Calculated properties

According to DFT-r2SCAN, trigonal Br3 H2 I1 K2 (space group P3m1) has an average high-frequency dielectric constant of 2.384, an isotropically averaged refractive index n(λ → ∞) of 1.544 and a linear birefringence (e-ray index minus o-ray index) of 0.271. At the DFT (LDA) level, hexagonal intermetallic LuAlSn (space group P-6m2) shows a mean atomic volume of 21 Å3/atom. According to DFT-r2SCAN, triclinic Ag2 Ga1 In1 Se1 Te3 (space group P1) (under an applied pressure of 6 GPa) (remark: doubtful: this method may have relaxed the cell to another structure than the given one) has a calculated E_gap of 1.1 eV. At the DFT-PBEsol level, hexagonal As1 La2 Ni2 P1 (space group P-6m2) shows a lowest optical-branch frequency at the BZ center (negative for an imaginary mode) of 72.19 cm-1, a basal-plane ρe-ph at 300 K of 28.33 μΩ·cm, a phonon contribution to the c-axis resistivity at 300 K of 106.8 μΩ·cm, a total EPC strength λ of 0.208 and an electronic MFP λe (T = 300 K) of 8.231 nm. According to DFT-PBEsol, trigonal intermetallic Fe2Co (space group P-3m1) ((0001)-plane biaxial strain: +1.5%) has a mean atomic volume of 11 Å3/atom. At the DFT-r2SCAN level, Hf3Si5C8 (space group P3m1) (on the lattice of Ti3Si5C8) shows a mean nearest-neighbour (NN) spacing of 1.880 Å and an avg. NN distance at the Hf site (4 neighbors) of 2.057 Å. According to DFT-PBEsol, tetragonal B2 C2 Y1 (space group I4/mcm) has an E_f of -0.5 eV atom⁻¹. According to DFT-HSE06, BaCaF2Br2 (space group P4mm) has a calculated E_gap of 5.8 eV. According to DFT-HSE06, BaLaTe2 (space group R-3m) (-1% biaxial strain in the (0001) plane) has a calculated E_gap of 0.0 eV. According to SevenNet-0 (machine-learned potential), rhombohedral CsRhF6 (cesium rhodium fluoride) (space group R-3) has an E_f of -1.9 eV atom⁻¹. At the DFT-r2SCAN level, trigonal Al1 B2 N3 (space group P3m1) ((11-20)-plane biaxial strain: -1%) (remark: without LO-TO splitting) shows a highest Γ-point phonon frequency of 1200 cm-1. At the SCAN+rVV10 level, tetragonal HfTa2N (hafnium tantalum nitride) (space group P4/nmm) shows a mean density of states in a window of roughly ±0.2 eV centred on EF of 0.616 states/eV per atom. At the DFT-HSE06 level, In3AlNP3 (space group Cm) shows an E_f of -0.2 eV atom⁻¹. At the DFT-r2SCAN level, monoclinic TaNb3As4 (tantalum niobium arsenide) (space group C2) shows a Γ-point frequency of the computational cell's topmost phonon branch of 289.1 cm-1 and an enthalpy of mixing ΔH_mix from the I41md end members TaAs and NbAs of -1.325 meV per atom. According to vdW-DF, tetragonal intermetallic Ca3Pt2Au (space group P4/mmm) has a mean density of states in a window of roughly ±0.2 eV centred on EF of 0.360 states/eV per atom. According to DFT-r2SCAN, tetragonal intermetallic BaCaCu (space group P4/nmm) has a ρ of 3.947 g/cm^3, a mean nearest-neighbour (NN) spacing of 3.186 Å, an a of 3.817 Å, a lattice parameter c of 13.92 Å and an avg. NN distance at the Cu site (12 neighbors) of 3.430 Å.